Simulation summary

A neutral Mo vacancy in MoCoGe4 (space group Pmc21) (24-atom cell) was studied in HSEsol, where its density of states within about 0.4 eV of the Fermi level equals 0.296 states/eV per atom.
Within HSEsol, Al4ZnNi2Ti (space group I4/mmm) is found to have a density of states within about 0.4 eV of the Fermi level of 0.317 states/eV per atom.
Within DFT (LDA), S substituting for Se in Sc2CuSe (space group P21/m) (1 in 8) is found to have a density of states within about 0.4 eV of the Fermi level of 0.737 states/eV per atom.
Within DFT-PBEsol, RhIr9Nb2 (space group P4/mmm) is found to have a density of states within about 0.4 eV of the Fermi level of 0.791 states/eV per atom.
Within DFT-HSE06, a neutral Se vacancy (site 2 of 2) in Pt3SSe2Te3 (space group Cm) (27-atom cell) is found to have a density of states within about 0.4 eV of the Fermi level of 0.223 states/eV per atom.
Within DFT (LDA), a Si_B center (next to 3 As and 1 P) in In3B3P5As (space group P3m1) (sublattice concentration 1/9) is found to have a density of states within about 0.4 eV of the Fermi level of 0.125 states/eV per atom.
Bi substituting for Ir in RhIr2Te6 (space group C2/m) (1 in 12) was studied in r2SCAN+SOC, where its density of states within about 0.4 eV of the Fermi level equals 0.325 states/eV per atom.
Within BEEF-vdW, a Pb_Pd center in PdBa6N (space group C2/m) (Pb doping level: 25%) is found to have a density of states within about 0.4 eV of the Fermi level of 1.076 states/eV per atom.
Within HISS, a Vac_Nb^0 center (site 2 of 5) in RhNb14Ta (space group P4/mmm) (periodic cell with 32 atoms) is found to have a density of states within about 0.4 eV of the Fermi level of 0.834 states/eV per atom.
Co6W3Ta (space group P1) was studied in DFT-HSE06, where its density of states within about 0.4 eV of the Fermi level equals 0.529 states/eV per atom.
Al4Pt7Sn (space group Cm) (dopants far apart) was studied in DFT-r2SCAN, where its density of states within about 0.4 eV of the Fermi level equals 0.329 states/eV per atom.
A Ti_V center in FeWV2 (space group Fm-3m) (sublattice concentration 1/16) was studied in r2SCAN-L, where its density of states within about 0.4 eV of the Fermi level equals 0.646 states/eV per atom.
Within r2SCAN+SOC, a S_Se center in Y4AsP2Se (space group P2/m) (sublattice concentration 1/4) is found to have a density of states within about 0.4 eV of the Fermi level of 0.222 states/eV per atom.
Within DFT-HSE06, a Vac_Nb^0 center in Nb2PdS6 (space group C2/m) (periodic cell with 27 atoms) is found to have a density of states within about 0.4 eV of the Fermi level of 0.159 states/eV per atom.
Within optPBE-vdW, CuAgRhY3Mg3 (space group P3) is found to have a density of states within about 0.4 eV of the Fermi level of 0.772 states/eV per atom.
Au5Zn4Al (space group P4/mmm) was studied in MS-B86bl (remark: doubtful), where its density of states within about 0.4 eV of the Fermi level equals 0.220 states/eV per atom.
Cd substituting for Al (site 1 of 3) in AgAl5 (space group P4/mmm) (1 in 20) was studied in DFT-HSE06, where its density of states within about 0.4 eV of the Fermi level equals 0.344 states/eV per atom.
A Se_B center in KB6 (space group Pm-3m) (sublattice concentration 1/24) was studied in DFT (LDA), where its density of states within about 0.4 eV of the Fermi level equals 0.115 states/eV per atom.
Within DFT-r2SCAN, a He_i^0 center in Bi2AsTe (space group R-3m) (periodic cell with 32 atoms) is found to have a density of states within about 0.4 eV of the Fermi level of 0.509 states/eV per atom.
Zr substituting for Ti in K2TiSnO6 (space group P4mm) (1 in 4) was studied in DFT-r2SCAN (remark: doubtful), where its density of states within about 0.4 eV of the Fermi level equals 0.446 states/eV per atom, its net spin moment of the cell equals 8 μB and its largest spin moment on one atom equals 0.582 μB.
A Vac_Nb^0 center in Pd9Nb2Y (space group P4/mmm) (periodic cell with 24 atoms) was studied in HISS, where its density of states within about 0.4 eV of the Fermi level equals 0.179 states/eV per atom.
Within DFT-r2SCAN, Cu3Ni2Mg (space group R-3m) is found to have a density of states within about 0.4 eV of the Fermi level of 0.618 states/eV per atom.
Within r2SCAN+SOC, Zn substituting for In (8-fold site) in La3YIn4 (space group P4/mmm) (1 in 16) is found to have a density of states within about 0.4 eV of the Fermi level of 0.623 states/eV per atom.
Within DFT (LDA), SrAu2In (space group P63/mmc) is found to have a density of states within about 0.4 eV of the Fermi level of 0.453 states/eV per atom.